DFT results

formula & space group & case & method & atomic volume [Å^3/atom] \\
\hline
niobium molybdenum sulfide (NbMoS$_{4}$) & R3m, no. 160 & P = 4.5 GPa & r2SCAN+D3(BJ) & 17.1 \\
VMnSe5 & P21/m & - & r2SCAN+rVV10 & 21.5 \\